sellaite (magnesium fluoride), selenium on the fluorine site (SeF) by r2SCAN -> Q_Bader(Se), q = +5 2.47 e, Q_Bader(Se), q = +4 1.85 e, Q_Bader(Se), q = +3 1.23 e, Q_Bader(Se), q = +2 0.57 e, Q_Bader(Se), q = +1 -0.09 e, Q_Bader(Se), q = 0 -0.75 e